Crystal, Method, Density of states within about 0.2 eV of the Fermi energy [states/eV per atom]
CrSi2-type Al2W, revTPSS, 0.730